Simulation summary

clean NiSi(010) slab (Miller indices referred to the Pnma cell with b shortest), surface Ni atom (bonded to 6 Si, and to Si of the adsorbate; 1.3 Å below the adsorbate-free surface's top heavy atom) beside reacted SiH2 (split into SiH (on Ni and Si) and H (on Ni)), at a coverage of 0.89/nm²
functional: r2SCAN+rVV10
remark: the thin slab distorts; the surface is metastable, as it has a lower form; other products may be lower
shortest Ni–Si bond length: 2.35 Å
longest Ni–Si bond length: 2.56 Å
surface–adsorbate Ni–Si bond length: 2.41 Å